A metal with a share of the trapped electrons at interstitial H (charge -1; with two electrons trapped on metals) in non-crystalline InGaZnO4 formed by cooling at 3 kelvin per picosecond was studied in HSE06 ΔSCF on r2SCAN geometries (remark: not checked against measurements; a learned potential made the glass; some sites may ionize in a larger cell; most sites include a lasting rearrangement of the glass; most sites are probably less stable than at charge +1), where its Ga 2p ΔBE spread (1σ over the 10 selected sites that are Ga) equals 0.32 eV and its Zn 2p ΔBE spread (1σ over the 5 selected sites that are Zn) equals 0.14 eV.